Simulation summary

Compound	Space group	System	Functional	Remark	Result
extra Mg atom in organosilicate low-k glass (SiCOH) with one methyl group bonded to each Si	-	q = +1, midgap Fermi level, mean over the most stable site in each supercell	HSE06 on r2SCAN geometries	not checked against measurements; the glass is a bond-switching model	solution energy (against a free Mg atom) -0.52 eV
phosphosilicate glass with one P to eight Si (modelled as Si32P4O74)	-	one NO molecule, at one cell's lowest site, centred 2.77 Å from the nearest atom of the undisturbed glass, closest contact N to O 2.64 Å	r2SCAN+rVV10	not checked against measurements; the glass is a bond-switching model; the search can miss sites where the gas takes an electron or reacts	solution energy (from the free gas, negative if bound) -0.33 eV; zero-point correction to the solution energy 0.03 eV
an extra Mg atom in amorphous SiOₓ with x = 1.5	-	charge +1, Fermi level at mid-gap, mean over cells' lowest sites	PBEsol on r2SCAN geometries	not checked against measurements; the glass is a bond-switching model; the glass settled further in some cells	solution energy (against bulk Mg) 1.17 eV; solution energy (against a free Mg atom) -0.54 eV
copper dialuminide (CuAl₂)	I4/mcm	carbon trapped by the aluminum vacancy, C with 4 neighboring Al, incl. vacancy formation, μ_C from CH₄ with H₂ released, μ_Al from pure Al	PBEsol on rescaled r2SCAN geometries	not checked against measurements	solution energy (without zero-point energy) 3.94 eV; solution energy (with zero-point energy from r2SCAN) 3.39 eV
Au atom dissolved interstitially in amorphous As₂Se₃	-	q = -1, midgap Fermi level, mean over the most stable site in each supercell	r2SCAN+rVV10 on r2SCAN geometries	not checked against measurements; a learned potential made the glass; the guest binds to a flaw of the glass in some cells	solution energy (against bulk Au) 0.04 eV; solution energy (against a free Au atom) -3.78 eV
palladium (Pd)	Fm3̄m	S interstitial (Sᵢ), ground-state site, S–Pd coordination number 6, sulfur uptake from H₂S with H₂ evolution	PBEsol on rescaled r2SCAN geometries	not checked against measurements; run without spin, though r2SCAN would give the crystal moments	solution energy (without zero-point energy) 0.40 eV; solution energy (with zero-point energy from r2SCAN) 0.34 eV
titanium diboride (TiB₂)	P6/mmm	Co dopant on a B site (Co_{B})	DFT (r2SCAN)	not checked against measurements; may not be converged with the cell's size	solution energy (against bulk Co and bulk B) 3.89 eV
nickel monoaluminide (NiAl)	Pm3̄m	Si dopant on a Ni site (Si_{Ni}), chemical potentials bounded by the elemental phases or spontaneous vacancy formation, competing compounds not considered	optB86b-vdW on r2SCAN geometries	not checked against measurements	solution energy (Ni-rich, Si from bulk Si) 2.09 eV; solution energy (Al-rich, Si from bulk Si) 1.02 eV
ruthenium aluminide (RuAl)	Pm3̄m	Mo dopant on a Ru site (Mo_{Ru}), chemical potentials bounded by the elemental phases or spontaneous vacancy formation, competing compounds not considered	DFT (r2SCAN)	not checked against measurements	solution energy (Ru-rich, Mo from bulk Mo) 1.20 eV; solution energy (Al-rich, Mo from bulk Mo) -0.22 eV
extra In atom in amorphous SiO₂ with one OH group per six Si	-	q = +2, midgap Fermi level, mean over the most stable site in each supercell	DD-PBE0 on r2SCAN geometries	not checked against measurements; the glass is a bond-switching model	solution energy (against a free In atom) -0.47 eV
densified SiO₂ glass	-	one He atom, deepest energy well in a single cell, centered 3.01 Å from the closest atom of the undisturbed matrix, with a closest contact of 3.01 Å between He and O	r2SCAN on r2SCAN+rVV10 geometries	not checked against measurements; the glass is a bond-switching model	solution energy (from the free gas, negative if bound) 0.00 eV
TiAl3	I4/mmm	Cu on Al's site, the lowest of the inequivalent sites	DFT (r2SCAN)	not checked against measurements	solution energy (against bulk Cu and bulk Al) 0.80 eV
amorphous silicon oxycarbide with 9% C and no H (modelled as Si42C10O64)	-	one He atom, at one cell's lowest site, centred 2.97 Å from the nearest atom of the undisturbed glass, closest contacts He to O 2.98 Å and He to O 3.07 Å	rev-vdW-DF2 on r2SCAN+rVV10 geometries	not checked against measurements; the glass is a bond-switching model	solution energy (from the free gas, negative if bound) -0.05 eV
titanium nitride (TiN)	Fm3̄m	Co interstitial (Coᵢ)	RPBE on r2SCAN geometries	not checked against measurements	solution energy (against bulk Co) 5.77 eV
Ga atom dissolved interstitially in amorphous Al₂O₃	-	q = +2, midgap Fermi level, mean over the most stable site in each supercell	DD-PBE0 on r2SCAN geometries	not checked against measurements; a learned potential made the glass	solution energy (against a free Ga atom) -1.94 eV
Ru atom dissolved interstitially in amorphous ZrO₂	-	q = +4, midgap Fermi level, mean over the most stable site in each supercell	HSE06 on r2SCAN geometries	not checked against measurements; a learned potential made the glass	solution energy (against a free Ru atom) -3.79 eV
W atom dissolved interstitially in amorphous Ru₈₀P₂₀	-	inserted into the largest voids, then relaxed, average over sites	RPBE on r2SCAN geometries	not checked against measurements; a learned potential made the glass	solution energy (against bulk W) 0.53 eV
Si₄O₅N₂ glass	-	one He atom, deepest energy well in a single cell, centered 2.78 Å from the closest atom of the undisturbed matrix, with a closest contact of 2.80 Å between He and O	PBE0-D3(BJ) on r2SCAN+rVV10 geometries	not checked against measurements; a learned potential made the glass	solution energy (from the free gas, negative if bound) -0.04 eV
hydrogenated amorphous carbon (a-C:H, 36 at.% H, C₉₆H₅₄ cell)	-	one triplet O2 molecule, deepest energy well in a single cell, centered 2.17 Å from the closest atom of the undisturbed matrix, with a closest contact of 2.18 Å between O and H	r2SCAN on r2SCAN+rVV10 geometries	not checked against measurements; the glass is a bond-switching model; the search can miss sites where the gas takes an electron or reacts	solution energy (from the free gas, negative if bound) 0.26 eV
a-SiO₂ with OH:Si = 1:6 (Si₃₆O₇₅H₆ cell)	-	one NH3 molecule, deepest energy well in a single cell, centered 1.99 Å from the closest atom of the undisturbed matrix, with a closest contact of 1.57 Å between N and H	rev-vdW-DF2 on r2SCAN+rVV10 geometries	not checked against measurements; the glass is a bond-switching model	solution energy (from the free gas, negative if bound) -0.69 eV
low-k organosilicate glass (SiCOH) with a 2:3 CH3:Si ratio (Si₂₇C₁₈O₄₅H₅₄ supercell)	-	one Xe atom, deepest energy well in a single cell, centered 2.69 Å from the closest atom of the undisturbed matrix, with a closest contact of 2.98 Å between Xe and H	PBE0-D3(BJ) on r2SCAN+rVV10 geometries	not checked against measurements; the glass is a bond-switching model	solution energy (from the free gas, negative if bound) -0.22 eV
OSG (SiCOH) with a Si-CH₂-Si to Si-O-Si ratio of 1:3 (Si₃₂C₁₆O₄₈H₃₂ cell)	-	one triplet O2 molecule, deepest energy well in a single cell, centered 3.05 Å from the closest atom of the undisturbed matrix, with a closest contact of 2.65 Å between O and H	r2SCAN+rVV10	not checked against measurements; the glass is a bond-switching model; the search can miss sites where the gas takes an electron or reacts	solution energy (from the free gas, negative if bound) -0.29 eV; zero-point correction to the solution energy 0.02 eV
Cu atom dissolved interstitially in amorphous GeSe	-	q = -1, midgap Fermi level, mean over the most stable site in each supercell	PBEsol on r2SCAN geometries	not checked against measurements; a learned potential made the glass	solution energy (against bulk Cu) 0.02 eV; solution energy (against a free Cu atom) -4.05 eV
tantalum disilicide (TaSi₂)	P6₂22	Li dopant on a Si site (Li_{Si}), chemical potentials bounded by the elemental phases or spontaneous vacancy formation, competing compounds not considered	DFT (r2SCAN)	not checked against measurements	solution energy (Ta-rich, Li from bulk Li) 0.13 eV; solution energy (Si-rich, Li from bulk Li) 0.82 eV